First-principles data

## orthorhombic CoPt₂Sn₃Te₃ [Pca2₁]
DFT (r2SCAN) results
net moment: 0.0 μB/atom

## hexagonal aluminium monoselenide [P6₃/mmc]
HSE06+D3 results
net moment: 0.0 μB/atom

## orthorhombic BaNdCdPSe₂ [Cmcm]
DFT (r2SCAN) results
remark: 4f moments left out
net moment: 0.0 μB/atom

## orthorhombic Be₇C₂N₂ [Pmma]
DFT (r2SCAN) results
net moment: 0.0 μB/atom